Simulation summary

Within HSE06, AgCs2As (Cmcm, orthorhombic) (remark: doubtful: the result may have an error that comes from the set-up or the analysis) is found to have a Young's modulus (Hill average) of 15.95 GPa.